DFT results

An O atom (bonded to 1 In and 2 Ga; 2.98 Å from the defect) at an O vacancy (charge 0; the missing O was bonded to 2 Ga and 1 Zn; nearest metals Ga at 1.4 Å, Ga at 1.6 Å, Zn at 2.2 Å, Ga at 3.3 Å and In at 3.3 Å) in low-density amorphous InGaZnO₄ (5.24 g/cm³) was studied in HSE06 on r2SCAN geometries (remark: such values missed their lab check; a learned potential made the glass), where its ¹⁷O quadrupole coupling C_Q (eQV_zz/h) equals 3.98 MHz.